First-principles data

| Crystal | Space group | Functional | Result |
|---|---|---|---|
| rhombohedral B2 Fe1 O6 Pb1 | No. 148 | r2SCAN+U | Fe-site μ_spin magnitude (incl. SOC) 4.02 Bohr magnetons; total spin magnetic moment with spin-orbit coupling 4.02 μB per formula unit |
| trigonal Cl9 Cr2 Li1 Tl3 | No. 164 | r2SCAN+U | Cr-site μ_spin magnitude (incl. SOC) 3.12 Bohr magnetons; total spin magnetic moment with spin-orbit coupling 7.00 μB per formula unit |
| monoclinic Cl8 Hg2 Os1 | No. 12 | r2SCAN+rVV10 | Os-site μ_spin magnitude (incl. SOC) 1.06 Bohr magnetons |
| monoclinic Ce2 Mn1 O2 Te2 | No. 12 | r2SCAN | Ce-site μ_spin magnitude (incl. SOC) 0.93 Bohr magnetons; Mn-site μ_spin magnitude (incl. SOC) 3.94 Bohr magnetons |
| tetragonal Bi1 La2 Sb1 Sc2 | No. 107 | r2SCAN+rVV10 | La-site μ_spin magnitude (incl. SOC) 0.33 Bohr magnetons; Sc-site μ_spin magnitude (incl. SOC) 0.67 Bohr magnetons; total spin magnetic moment with spin-orbit coupling 3.59 μB per formula unit |
| tetragonal Al4 Hf1 V2 | No. 139 | r2SCAN | V-site μ_spin magnitude (incl. SOC) 1.43 Bohr magnetons |
| monoclinic Fe1 Pu1 Rb1 Se3 | No. 11 | r2SCAN+rVV10 | Fe-site μ_spin magnitude (incl. SOC) 3.30 Bohr magnetons; Pu-site μ_spin magnitude (incl. SOC) 4.54 Bohr magnetons |
| rhombohedral Cr1 Ni2 O6 Sn1 | No. 146 | r2SCAN+U | Ni-site μ_spin magnitude (incl. SOC) 1.53 Bohr magnetons; Cr-site μ_spin magnitude (incl. SOC) 2.29 Bohr magnetons; total spin magnetic moment with spin-orbit coupling 6.00 μB per formula unit |
| monoclinic Li3 Pa2 S6 U1 | No. 12 | r2SCAN | Pa-site μ_spin magnitude (incl. SOC) 1.09 Bohr magnetons; U-site μ_spin magnitude (incl. SOC) 2.32 Bohr magnetons |
| triclinic Cu1 Li2 O8 W2 | No. 2 | r2SCAN+U | Cu-site μ_spin magnitude (incl. SOC) 0.73 Bohr magnetons |
| La4CoSn8 | Pmm2 | r2SCAN | Co-site μ_spin magnitude (incl. SOC) 1.35 Bohr magnetons |
| Ba6IrIn2 | P21/c | r2SCAN | In-site μ_spin magnitude (incl. SOC) 0.42 Bohr magnetons; total spin magnetic moment with spin-orbit coupling 2.94 μB per formula unit |
| cubic Mn1 Se4 Tl3 | No. 217 | r2SCAN+rVV10 | Mn-site μ_spin magnitude (incl. SOC) 2.60 Bohr magnetons; total spin magnetic moment with spin-orbit coupling 2.00 μB per formula unit |
| rhombohedral F1 I2 Np1 | No. 160 | r2SCAN+rVV10 | Np-site μ_spin magnitude (incl. SOC) 3.40 Bohr magnetons |
| monoclinic Ac2 Cd1 Mn1 O6 | No. 12 | r2SCAN+U | Mn-site μ_spin magnitude (incl. SOC) 2.64 Bohr magnetons |
| Na6NpO6 | R-3 | r2SCAN | Np-site μ_spin magnitude (incl. SOC) 0.97 Bohr magnetons; total spin magnetic moment with spin-orbit coupling 0.95 μB per formula unit |
| monoclinic As2 Li1 Pu1 | No. 6 | r2SCAN | Pu-site μ_spin magnitude (incl. SOC) 4.58 Bohr magnetons |
| monoclinic Bi1 F1 Np1 | No. 12 | r2SCAN | Np-site μ_spin magnitude (incl. SOC) 3.39 Bohr magnetons |
| Ti6GaSn | Pm-3 | r2SCAN | Ti-site μ_spin magnitude (incl. SOC) 0.78 Bohr magnetons; total spin magnetic moment with spin-orbit coupling 6.85 μB per formula unit |
| hexagonal FrCmTe2 | No. 194 | r2SCAN+rVV10 | absolute local spin moment on curium including SOC 6.69 Bohr magnetons |
| cubic Co1 Ru1 Ta1 Zn1 | No. 216 | r2SCAN | Co-site μ_spin magnitude (incl. SOC) 0.59 Bohr magnetons |
| tetragonal Pd3 Pt12 Zn1 | No. 123 | r2SCAN | Pd-site μ_spin magnitude (incl. SOC) 0.00 Bohr magnetons; Pt-site μ_spin magnitude (incl. SOC) 0.00 Bohr magnetons; total spin magnetic moment with spin-orbit coupling 0.00 μB per formula unit |
| tetragonal As2 Fe4 Hf1 | No. 136 | r2SCAN | Hf-site μ_spin magnitude (incl. SOC) 0.20 Bohr magnetons; Fe-site μ_spin magnitude (incl. SOC) 2.58 Bohr magnetons; total spin magnetic moment with spin-orbit coupling 9.61 μB per formula unit |
| orthorhombic F11 Nb2 Pb1 | No. 72 | r2SCAN | Nb-site μ_spin magnitude (incl. SOC) 0.24 Bohr magnetons; total spin magnetic moment with spin-orbit coupling 0.99 μB per formula unit |
| rhombohedral Pu1 S1 | No. 166 | r2SCAN | Pu-site μ_spin magnitude (incl. SOC) 4.64 Bohr magnetons |
| tetragonal Cs3 F8 Te1 | No. 121 | r2SCAN | Te-site μ_spin magnitude (incl. SOC) 0.17 Bohr magnetons |
| monoclinic Ag1 La2 Sn1 | No. 11 | r2SCAN | La-site μ_spin magnitude (incl. SOC) 0.18 Bohr magnetons; total spin magnetic moment with spin-orbit coupling 1.00 μB per formula unit |
| monoclinic Cr2 Rb2 Se6 Sn1 | No. 12 | r2SCAN+rVV10 | Cr-site μ_spin magnitude (incl. SOC) 2.90 Bohr magnetons |
| Ni5Pd5Pt2 | C2/m | r2SCAN | Ni-site μ_spin magnitude (incl. SOC) 0.99 Bohr magnetons; Pd-site μ_spin magnitude (incl. SOC) 0.30 Bohr magnetons; Pt-site μ_spin magnitude (incl. SOC) 0.41 Bohr magnetons; total spin magnetic moment with spin-orbit coupling 6.81 μB per formula unit |
| Tl6RuO6 | R-3 | r2SCAN | Ru-site μ_spin magnitude (incl. SOC) 1.15 Bohr magnetons; total spin magnetic moment with spin-orbit coupling 1.98 μB per formula unit |
| monoclinic Au1 Cl6 Mn1 Rb1 | No. 5 | r2SCAN+U+rVV10 | Mn-site μ_spin magnitude (incl. SOC) 4.37 Bohr magnetons; total spin magnetic moment with spin-orbit coupling 5.00 μB per formula unit |
| orthorhombic Co1 Cu2 O7 Ra2 Y1 | No. 47 | r2SCAN+U | Cu-site μ_spin magnitude (incl. SOC) 0.58 Bohr magnetons; Co-site μ_spin magnitude (incl. SOC) 1.69 Bohr magnetons |